DFT results

crystal	symmetry	functional	result
WFe2O5	Cc, #9	r²SCAN+U	density 6.78 g/cm³; energy above competing phases 53 meV/atom
NbVP4	Cm	r²SCAN	density 4.97 g/cm³; energy above competing phases 29 meV/atom; cohesive energy 4.80 eV/atom; states at Fermi level 0.06 per eV per atom
BONH2	P2_12_12_1, #19	r²SCAN	density 2.31 g/cm³; energy above competing phases 5 meV/atom; cohesive energy 4.94 eV/atom
ordered Mg0.5Zn0.5Sb2	P2_1/c, #14	r²SCAN+rVV10	density 4.80 g/cm³; cohesive energy 2.53 eV/atom
W2PN	P-6m2, #187	r²SCAN	density 14.06 g/cm³; energy above competing phases 275 meV/atom; cohesive energy 6.21 eV/atom; states at Fermi level 0.53 per eV per atom
SnLu2C	R-3m, #166	r²SCAN	density 9.73 g/cm³; cohesive energy 5.59 eV/atom; states at Fermi level 0.275 per eV per atom
AlSiP	P3m1, #156	r²SCAN+rVV10	density 2.33 g/cm³; energy above competing phases 58 meV/atom; cohesive energy 4.46 eV/atom
V4RhCr3Ca8O24	P-1, #2	r²SCAN+U	density 4.52 g/cm³; energy above competing phases 60 meV/atom; states at Fermi level 0.06 per eV per atom